First-principles data

crystal & case & functional & net spin on the atom (in its Voronoi cell) [electrons] & net s spin on the atom (in its PAW sphere) [electrons] & net p spin on the atom (in its PAW sphere) [electrons] & net d spin on the atom (in its PAW sphere) [electrons] \\
\hline
diamond cubic Si & (B$_{\mathrm{Si}}$ + In$_{\mathrm{Si}}$) complex, charge -1, spin 1/2, about C3v symmetry, nucleus: Si with 1 B at 2.04 Å and 3 Si at 2.39 Å, 2.04 Å from the atom with the most spin, mean of 3 alike & HSE06 hybrid DFT & 0.014 & -0.002 & -0.002 & 0.007 \\